When orthorhombic ordered Ge0.25Si0.75O2 (space group No. 65) is calculated with BLYP, the calculated Eg (direct) is 3.927 eV.